Simulation summary

[rev-vdW-DF2] reaction Cu(P(CH3)3)Cp(g) + 1/3 (CH3)2NNH2(g) → Cu(s) + CpH(g) + P(CH3)3(g) + 1/3 CH3NCH2(g) + 1/6 N2(g) (remark: this method missed its lab check, putting depositions too far uphill): ZPE-uncorrected reaction energy (electronic energies only) = -0.17 eV, reaction free energy ΔG(T = 200 °C, p_i = 1 bar for each gas) = -1.05 eV, reaction free energy ΔG(T = 300 °C, p_i = 1 bar for each gas) = -1.21 eV, reaction free energy ΔG(T = 400 °C, p_i = 1 bar for each gas) = -1.36 eV
[rev-vdW-DF2] WO₂Cl₂(g) + 3 HCOOH(g) → W(s) + 3 CO₂(g) + 2 HCl(g) + 2 H₂O(g) (remark: this method missed its lab check, putting depositions too far uphill): ZPE-uncorrected reaction energy (electronic energies only) = 0.83 eV, reaction free energy ΔG(T = 200 °C, p_i = 1 bar for each gas) = -1.09 eV, reaction free energy ΔG(T = 300 °C, p_i = 1 bar for each gas) = -1.45 eV, reaction free energy ΔG(T = 400 °C, p_i = 1 bar for each gas) = -1.81 eV